Simulation summary

According to PBEsol ΔSCF on r²SCAN+rVV10 geometries, a C atom (bonded to O and Co, and to O of the surface; one of 2 alike) of intact adsorbed CoCp(CO)2 on HfO₂(001) (monoclinic, clean surface) (surface concentration Γ = 0.95 nm⁻²) (remark: not checked against measurements; the surface is metastable, as it has a lower form; a bond of the surface opens; less sure, as electrons probably drifted into a level that the hole pulls down) has a core-level C 1s binding-energy shift (relative to C bonded to O and Co in gaseous CoCp(CO)2) of -0.11 eV.
At the PBEsol ΔSCF on r²SCAN+rVV10 geometries level, a C atom (bonded to 3 H and Ga; one of 3 alike) of intact adsorbed GaMe3 on amorphous Si2N2O with 1.7 NH2, 3.4 OH and 3.4 NH per nm² (coverage 0.85 per nm²) (remark: not checked against measurements; one small patch, and a learned potential made the glass; the surface is metastable, as it has a lower form) shows a ΔEB(C 1s) relative to gas-phase TMGa (C bound to 3 H and Ga) of -1.43 eV.